Computed values

Co₂Ga₂Ge(101̄0) (space group #164), 13.7 Å film by HSE06 (remark: doubtful: it includes the strain energy of another functional's geometry) => γ_surf 1.89 J/m2
ZrAu₂(100) (space group #139), 7.1 Å film by r2SCAN+SOC => γ_surf 1.93 J/m2
CaCuO₂ (space group #65), neutral Cu vacancy (4-fold site), 32-atom cell by r2SCAN => average outward movement of the atoms coordinating the defect site 0.692 Å, largest displacement magnitude among host-lattice atoms 0.732 Å
LaAg₆Al₂ (space group #123), Sn substituting for Al, 1 in 8 by HSE06 => substitutional energy -0.29 eV
RbTlS (space group #156), Se substituting for S, 1 in 9 by r2SCAN+D4 => substitutional energy 0.01 eV
ordered CdS₀.₂Te₀.₈(112̄0) (space group #160), 9.0 Å film by r2SCAN => CBM depth below vacuum 3.86 eV
UNi₂As₂(100) (space group #129), 8.3 Å film by BEEF-vdW => density of states N(E) averaged over approximately E_F ± 0.2 eV 1.233 states/eV per atom, electron spin polarization in an energy window around E_F 62.26 %, largest local spin magnetic moment μ_spin 2.376 μB
Sc₄PBi₃ (space group #65) by PET-MAD-S 1.6 (machine-learned potential) => cell volume per atom 24.9 A^3/atom
Ag₂CdSiSeTe₃ (space group #8) by HISS+SOC => theoretical VBM–CBM gap 1.27 eV
rock-salt InTe by WC (remark: doubtful: the k-mesh, or the interpolation on it, may be too coarse) => density of states N(E) averaged over approximately E_F ± 0.4 eV 0.470 states/eV per atom
NbWMo2 (space group Immm), (100) surface, 9.5 Å film by r2SCAN => ⟨d_NN⟩ 2.621 Å, geometric slab thickness excluding atomic radii 8.127 Å, shortest interatomic distance 2.454 Å
GaAl₂C(101̄0) (space group #194), 10.6 Å film by MACE-MPA-0 (machine-learned potential) => γ_surf 1.17 J/m2
Y₄O₂IBr₃ (space group #8) by MACE-MPA-0 (machine-learned potential) (remark: doubtful: it includes the strain energy of another functional's geometry) => mixing energy relative to Y₂OBr₂ and Y₂OI₂ in the C2/m structure 3.136 meV atom⁻¹
Zr₆FeGa₂ (space group #189), Pb substituting for Ga, 1 in 6 by OFR2 => density of states N(E) averaged over approximately E_F ± 0.4 eV 1.066 states/eV per atom
La₂Pt₄AuSn₃ (space group #115), neutral Pt vacancy (site 3 of 3), 30-atom cell by HSE06 => density of states N(E) averaged over approximately E_F ± 0.4 eV 0.510 states/eV per atom
MgYPd₄Sn₂(112̄0) (space group #166), 6.9 Å film by HSE06 => theoretical VBM–CBM gap 0.00 eV
Sr₂CaLaNi₈ (space group #160) by SevenNet-0 (machine-learned potential) => cell volume per atom 16.5 A^3/atom
Hf₂Pd₂Cu₂InGa (space group #115), neutral N interstitial defect, 32-atom cell, from the pure elements by r2SCAN+D3(BJ)-ATM (remark: doubtful: it includes the strain energy of another functional's geometry) => E_f -0.36 eV
HfCu2In (space group Fm-3m), (110) surface, 4.5 Å film by HSE06 => work function Φ 4.00 eV
Zr₃FeAl₃Si₂ (space group #189) by PET-OMat-S (machine-learned potential) => E_form -0.67 eV atom⁻¹
SiTe (space group Cmc21), sheet, 1 layer by HSE06+D3 => theoretical E_g (direct) 1.175 eV
CSiO₄ (space group #4), Ga substituting for C, 1 in 4 by HSE06 => theoretical largest E_g near the Fermi energy 5.297 eV, theoretical energy gap between occupied and unoccupied states 1.760 eV, net μ_spin per cell 1 μB, largest local spin magnetic moment μ_spin 0.587 μB
HfCu₂Si₂(100) (space group #139), 3.7 Å film by LDA => density of states N(E) averaged over approximately E_F ± 0.2 eV 0.717 states/eV per atom
Y2FeCo3 (space group P63/mmc), (10-10) surface, 13.2 Å film by HISS (remark: doubtful: the cells may be in different spin or electronic states, so their differences needn't come from the stated change) => density of states N(E) averaged over approximately E_F ± 0.2 eV 0.340 states/eV per atom, electron spin polarization in an energy window around E_F 18.70 %, largest local spin magnetic moment μ_spin 3.000 μB